formula, symmetry, theory, density [g/cc], average nearest-neighbor distance [Å], cell length a [Å], c-axis lattice parameter [Å], mean Ta-site bond distance (CN = 4) [Å], experiment
TaN, P63mc, DFT-PBEsol, 12.67, 1.965, 3.122, 6.053, 2.060, "TaN (hexagonal, P-62m): density 14.36 g/cm³ (theoretical (X-ray) density)"